Calculated properties

With optB88-vdW//rev-vdW-DF2, we obtain for SiH<sub>2</sub>I<sub>2</sub> on Si-terminated Mo<sub>3</sub>Si(110) (remark: the same calculation in rev-vdW-DF2 missed its lab check on binding energies; some starts fell apart, so it may be short-lived) a harmonic Gibbs free energy of adsorption at 10 Pa and 200 °C of -0.42 eV, a harmonic Gibbs free energy of adsorption at 10 Pa and 300 °C of -0.14 eV and a harmonic Gibbs free energy of adsorption at 10 Pa and 400 °C of 0.13 eV.
Calculations on bismuth-doped o-HfO<sub>2</sub> (Pbcn), dopant content 6.25% of cation sites, compensating oxygen-vacancy content 1.56% of oxygen sites (stress-free, one quasi-random Hf30Bi2O63 cell) with GGA-PBEsol (remark: not checked against measurements) yield a relative energy with respect to the ferroelectric Pca2_1 phase of 59.1 meV per formula unit.
Calculations on a single Mo adatom on Ir(1 ML, pseudomorphic)/Cu(111) with r²SCAN+rVV10 (remark: not checked against measurements; the search for paths was incomplete; the added element's arrangement is assumed) yield a hopping barrier along the easiest diffusion direction of 0.428 eV.
With RPBE, we obtain for the fcc Ag grain boundary (Σ11, asymmetric tilt, planes (77-1)/(-5-57), rotation axis [1-10]) (remark: not checked against measurements; a lower structure may exist; the work of separation may be too high; may not be converged; may depend on the cell's size) an ideal work of separation of 0.94 J m-2.
Calculations on Ti<sub>Si</sub> in Si (net spin 0 μB at charge 0 and 1 μB at charge -1) with DD-r²SCAN yield an acceptor ionization energy (0/−1) of 0.98 eV and a (0/−1) level's depth below the conduction band minimum of 0.17 eV. As measured, Si (Fd-3m) has a defect level above the valence band of 0.26 eV (for Ti, acceptor) and a defect level below the conduction band of 0.09 eV (single crystal, for Ti, acceptor, -/0, DLTS).
Calculations on a Zn atom (neighbours O at 1.88, 1.89 and 1.94 Å; nearest metal Zn at 2.84 Å; 2.19 Å from the defect) at an O vacancy (charge +2; the missing O was bonded to 2 In and 2 Zn; nearest metals Zn at 2.2 Å, In at 2.4 Å, In at 2.4 Å, Ga at 3.0 Å and Zn at 3.5 Å) in amorphous form of InGaZnO<sub>4</sub> with LAK ΔSCF on r²SCAN geometries (remark: not checked against measurements; a learned potential made the glass; includes a lasting rearrangement of the glass; without the cell's charged background, about 0.2 eV higher per unit of positive charge) yield a Zn 2p chemical shift in binding energy, referenced to the average of all Zn sites in the defect-free film of 0.82 eV.
With LAK on r²SCAN geometries, we obtain for an O atom (bonded to 2 In and 1 Zn; to 3 In and 1 Zn without the defect; 3.51 Å from the defect) at interstitial H (charge -1; as a hydroxyl; nearest metals In at 2.4 Å, In at 2.5 Å, In at 2.6 Å, In at 2.7 Å and In at 2.9 Å) in In-Ga-Zn oxide (amorphous, 10:1:1 metal atomic ratio) (remark: such values missed their lab check; a learned potential made the glass; the structure isn't a minimum in HSE06; it may ionize in a larger cell; metals trap two of the electrons, and in HSE06 such forms are almost never as stable as charge +1; includes a lasting rearrangement of the glass) a C_Q(¹⁷O) of 4.49 MHz.
Calculations on the N_O defect in a-Ga-Zn-O (Ga/Zn = 1/5) (at an O site originally bonded to Zn at 1.90 Å, Zn at 1.95 Å, Zn at 1.99 Å, Zn at 2.06 Å) with r²SCAN (remark: a learned potential made the glass; not checked against measurements, and a related check on crystals missed; a single hole may be bound too weakly; one site in one model) yield a (0/−1) level's depth below the conduction band minimum of 0.60 eV and an acceptor ionization energy (0/−1) of 0.70 eV.
Calculations on the gas-phase electron-impact dissociative ionization e + COS → CO⁺ + S + 2e with r²SCAN-D4//ωB97X-D3(BJ) (remark: not checked against measurements) yield a thermodynamic threshold energy at 0 K of 17.48 eV.
Calculations on the reaction CH2C* → CH2* + C* on Si-terminated TiSi(210) (axes b < c < a) with rev-vdW-DF2 (remark: this method missed its lab check) yield a forward activation barrier from the adsorbed reactant of 1.81 eV.
Calculations on the first transition state in the aqueous cleavage of the Si-Si bond of SiH2(OH)-SiF3 (a cluster model of silicon) by HF (3 further explicit waters, etchant at 1 mol/L, associative path; at this point: Si-F forms and 2 H transfers) with B3LYP-D4/C-PCM yield a silicon–silicon separation along the bond to the leaving group of 2.345 Å, an imaginary frequency (absolute value) of 490 1/cm, a forming Si–F bond distance of 1.938 Å and an attack angle relative to the bond to the leaving group of 78 degrees.
With PBEsol on r²SCAN+rVV10 geometries, we obtain for a shorted capacitor of wurtzite Al0.67Sc0.33N (0001) between Al(111) electrodes (8 cation planes thick, ordered alloy with zigzag chains of the rarer cation, fcc Al strained to fit the film, abrupt single-domain model, with 1/3 H added for each outermost cation at its top interface, polarized toward the top interface) (remark: the same calculation in HSE06 missed its lab check; an electrode reconstructed) a Schottky barrier for electrons Φ<sub>Bn</sub> (P away from the contact) of 0.61 eV, an electron barrier Φ<sub>e</sub> at the interface with positive bound polarization charge of 0.65 eV, a Schottky barrier for holes Φ<sub>Bp</sub> (P away from the contact) of 2.18 eV and a Schottky barrier for holes Φ<sub>Bp</sub> (P toward the contact) of 2.14 eV.